Computed values

Q: What does HSE06 give for orthorhombic Ba4SSe3 (space group #65) (biaxially strained by +2.4% in the (100) plane)?
A: The calculated lowest direct band-gap energy E_dir is 2.865 eV.

Task: estimate the DD-r²SCANH result for Na2ScSbSe4 (space group P2/m).
Answer: calculated lowest direct band-gap energy E_dir 2.103 eV